DFT results

compound  space group  method  result
AsNiZr  No. 187  r²SCAN  orbital-resolved DOS at EF for Zr 4d (eV⁻¹ per Zr atom) 1.19; orbital-resolved DOS at EF for Ni 3d (eV⁻¹ per Ni atom) 0.54; orbital-resolved DOS at EF for As 4s (eV⁻¹ per As atom) 0.010; orbital-resolved DOS at EF for As 4p (eV⁻¹ per As atom) 0.076
GaO4Ta  No. 65  r2SCAN shifted to the HSE06 gap  long-wavelength refractive index 2.09; high-frequency dielectric constant ε∞ 4.39; n(589 nm) 2.14; double refraction at long wavelengths 0.174; birefringence value (Δn) at λ = 589 nm 0.183; Abbe number 33